Calculations on cubic antiperovskite Mg$_{3}$NAs with PBEsol yield a volume per atom of 14.9 Å^3/atom.